Formula  Symmetry  Case  measured  Functional  Remark  Result
wurtzite AlN  P63mc, No. 186  neutral vacant N site, 36-atom supercell at -0.5% (0001) epitaxial strain  -  PBEsol  -  total magnetic moment per cell 0.999 μ_B; maximum site-projected spin moment 0.070 μ_B
WRuO4  Cmmm, No. 65  (100) face, 10.1 Å slab  -  PBE  -  work function 5.54 eV
Th3Rh3AlGa2  Amm2, No. 38  -  -  PET-MAD-S 1.6 (machine-learned potential)  -  bulk modulus B 111 GPa
Co  Fm-3m, No. 225  -  bulk modulus 187 GPa (fcc)  PBEsol  -  bulk modulus B 236 GPa
AgCu4Al5  Cm, No. 8  -  -  PET-OMat-S (machine-learned potential)  -  lowest zone-centre optic mode frequency (negative when imaginary) 80.07 1/cm
HfTaC2  R-3m, No. 166  Cl substitutional on C, 12.5% Cl-doped  -  PW91  -  density of electronic states g(E) within roughly 0.4 eV on either side of the Fermi level 0.211 states/eV per atom
Ga2TeSe  R3m, No. 160  -  -  PBE+D3(BJ)  -  volume per atom 27.1 A^3/atom
ZrSnSe4  P2/m, No. 10  -  -  PBE+D3(BJ)  -  lattice parameter a 5.977 Å; b 3.772 Å; c 6.706 Å; ρ_calc 5.779 g/cm3; mean nearest-neighbour distance 2.698 Å; β (conventional cell) 92.17 degrees
RhPt  R-3m, No. 166  -  -  r²SCAN  -  volume per atom 14.5 A^3/atom
Co4NiSi10  R-3m  Sn substituting for Si (site 5 of 5), 10% Sn  -  PW91  -  density of electronic states g(E) within roughly 0.4 eV on either side of the Fermi level 0.302 states/eV per atom
orthorhombic CaCl2  Pnnm, No. 58  (001) face, 8.2 Å slab  -  r²SCAN  -  CBM depth below vacuum 1.58 eV
WN  P63mc, No. 186  (10-10) face, 10.1 Å slab  -  optB86b-vdW  -  density of electronic states g(E) within roughly 0.4 eV on either side of the Fermi level 0.619 states/eV per atom
rutile TiO2  P42/mnm  Ta substituting for Ti, under -1% of biaxial strain in the (001) plane, 12.5% Ta  -  PBEsol  doubtful  total magnetic moment per cell 0.338 μ_B; maximum site-projected spin moment 0.042 μ_B
W2SSe3  P21/m, No. 11  2D sheet, 1-layer slab  -  PBE+D3(BJ)  doubtful  E_vac − E_VBM 5.03 eV
Cu6SbAsSe8  Amm2  -  -  MACE-MPA-0 (machine-learned potential)  -  transverse elastic wave velocity in the polycrystal 1.678 km/s; ΘD (elastic) 198.2 K
TiCo  Pm-3m, No. 221  Mg substitutional on Ti, site fraction 1/16  -  PBEsol  -  density of electronic states g(E) within roughly 0.4 eV on either side of the Fermi level 0.995 states/eV per atom; spin polarisation near the Fermi level 15.38 %; total magnetic moment per cell 9.68 μ_B; maximum site-projected spin moment 0.736 μ_B